Within B2GP-PLYP-D3(BJ)//ωB97X-D3(BJ), the process GaOI(g) + e⁻ → GaI(g) + O⁺(g) + 2e⁻ (remark: not checked against measurements) is found to have a thermochemical threshold energy at 0 K of 16.96 eV.

the gas-phase ion-pair formation e⁻ + BHEt2 → BHEt⁺ + C2H5⁻ + e⁻ was studied in r²SCAN-D4//ωB97X-D3(BJ) (remark: not checked against measurements), where its thermochemical threshold energy at 0 K equals 11.37 eV.

the gas-phase ion-pair formation e⁻ + AlF(OH)2 → AlF(OH)⁺ + OH⁻ + e⁻ was studied in ωB97M-V//ωB97X-D3(BJ) (remark: not checked against measurements), where its thermochemical threshold energy at 0 K equals 11.65 eV.

Within PBE0-D3(BJ)//ωB97X-D3(BJ), the gas-phase dissociative electron attachment e⁻ + Cu(allyl)2 → Cu(allyl)⁻ (rearranged) + allyl (remark: not checked against measurements) is found to have a thermochemical threshold energy at 0 K of 0.81 eV.

Within B2GP-PLYP-D3(BJ)//ωB97X-D3(BJ), the gas-phase dissociative electron attachment e⁻ + GaHEt2 → GaHEt⁻ + C2H5 (remark: not checked against measurements) is found to have a thermochemical threshold energy at 0 K of 1.95 eV.

gas-phase OH⁺ formation via e⁻ + MgF(OH) → MgF + OH⁺ + 2e⁻ was studied in B2GP-PLYP-D3(BJ)//ωB97X-D3(BJ) (remark: not checked against measurements), where its thermochemical threshold energy at 0 K equals 17.52 eV.

Within r²SCAN-D4//ωB97X-D3(BJ), dissociative electron capture by gaseous PCl3 to give PCl2⁻ and atomic chlorine (remark: not checked against measurements) is found to have a thermochemical threshold energy at 0 K of 1.81 eV.

the gas-phase dissociative ionization e⁻ + SnCl3(OSiH3) → SnCl2(OSiH3)⁺ + Cl + 2 e⁻ was studied in r²SCAN-D4//ωB97X-D3(BJ) (remark: not checked against measurements), where its thermochemical threshold energy at 0 K equals 12.03 eV.

dissociative ionization of gas-phase TeBr(NH2) by electron impact to give Te(NH2)⁺ + Br + 2e⁻ was studied in r²SCAN-D4//ωB97X-D3(BJ) (remark: not checked against measurements; a ground state's spin is unsure), where its thermochemical threshold energy at 0 K equals 10.41 eV.

Within B2GP-PLYP-D3(BJ)//ωB97X-D3(BJ), the process TeO(OH)2(g) + e⁻ → Te(OH)2(g) + O⁺(g) + 2e⁻ (remark: not checked against measurements) is found to have a thermochemical threshold energy at 0 K of 17.76 eV.

Within PBE0-D3(BJ)//ωB97X-D3(BJ), the gas-phase dissociative ionization e⁻ + GaCl2(Me-amd) → GaCl2 + Me-amd⁺ (rearranged) + 2 e⁻ (Me-amd: N,N'-dimethylacetamidinato) (remark: not checked against measurements) is found to have a thermochemical threshold energy at 0 K of 12.20 eV.

the process GaHBr(g) + e⁻ → GaH(g) + Br⁺(g) + 2e⁻ was studied in CCSD(T)//ωB97X-D3(BJ) (remark: not checked against measurements), where its thermochemical threshold energy at 0 K equals 13.94 eV.